First-principles data

tetragonal Ga₂SbS₄ in No. 87 (+0.8% biaxial strain in the (001) plane) was studied in r2SCAN, where its lattice constant a equals 7.471 Å, its lattice constant c equals 6.085 Å, its density equals 3.809 g/cm³, its mean distance to the nearest neighbour equals 2.364 Å, its shortest distance from S to its first shell of neighbours equals 2.296 Å and its longest distance from S to its first shell of neighbours equals 2.296 Å.